DFT results

cubic ordered Cr$_3$Sn$_{0.5}$Si$_{0.5}$ (Pm$\bar{3}$) was studied in DFT-LDA, where its calculated band gap equals 0.0 eV.
Within HSE06 hybrid DFT, the (100) surface plane of tetragonal Ga$_5$Mn$_2$Ti (I4/mmm) (3.8 Å film) is found to have a calculated band gap of 0.0 eV.
The (101) surface plane of tetragonal MoVTa$_4$ (P4/mmm) (12.1 Å film) was studied in HSE06 hybrid DFT, where its calculated band gap equals 0.0 eV.
A (100) film of AuIn8Bi2 (about 8 Å thick (on the ordered crystal's own axes), with Ag for the outermost In) was studied in DFT-LDA, where its calculated band gap equals 0.0 eV.